{"formula": "MnCuGa(10-10) slab", "sg": "P-62m", "case": "film thickness 20.1 Å", "xc": "r2SCAN", "total magnetic moment per atom [μ_B/atom]": 1.27}